With r²SCAN, we obtain for an oxygen vacancy defect paired with a hydrogen interstitial in sinoite (disilicon dinitride oxide) (charge -2, C1 symmetry, local vibrational mode: the only one, mainly a stretch of Si-H) (remark: the neighbours' giving way would lower it by roughly 3%) a ν_anh(0→1) of the uncoupled mode of 1771 cm^-1, an anharmonic first-overtone frequency of 3493 cm^-1, an anharmonic fundamental ν01 after H → D isotopic substitution of 1280 cm^-1, an anharmonic H/D frequency ratio of 1.384 and a relative anharmonic shift from the harmonic wavenumber of -2.9 %.
Calculations on a carbon-for-silicon substitution paired with a hydrogen interstitial in beta-silicon nitride (charge +1, C1 symmetry, local vibrational mode: the highest of 5, mainly a stretch of N-H) with r²SCAN (remark: the neighbours' giving way would lower it by roughly 1%) yield a ν_anh(0→1) of the uncoupled mode of 3471 cm^-1, an anharmonic first-overtone frequency of 6800 cm^-1, an anharmonic fundamental ν01 after H → D isotopic substitution of 2556 cm^-1, an anharmonic H/D frequency ratio of 1.358 and a relative anharmonic shift from the harmonic wavenumber of -3.8 %.
Calculations on a carbon-for-oxygen substitution paired with a hydrogen interstitial in alpha-quartz silicon dioxide in P3221, trigonal (charge -1, C1 symmetry, local vibrational mode: the highest of 2, mainly a stretch of C-H) with r²SCAN yield a ν_anh(0→1) of the uncoupled mode of 3084 cm^-1, an anharmonic first-overtone frequency of 6064 cm^-1, an anharmonic fundamental ν01 after H → D isotopic substitution of 2282 cm^-1, an anharmonic H/D frequency ratio of 1.351 and a relative anharmonic shift from the harmonic wavenumber of -3.3 %.
Calculations on a nitrogen-on-boron antisite paired with a hydrogen interstitial in hexagonal boron nitride (at the measured lattice, charge +1, C3v symmetry, local vibrational mode: the only one, mainly a stretch of N-H) with r²SCAN (remark: the neighbours' giving way would lower it by roughly 3%) yield a ν_anh(0→1) of the uncoupled mode of 2635 cm^-1, an anharmonic first-overtone frequency of 4968 cm^-1, an anharmonic fundamental ν01 after H → D isotopic substitution of 2001 cm^-1, an anharmonic H/D frequency ratio of 1.317 and a relative anharmonic shift from the harmonic wavenumber of -9.3 %.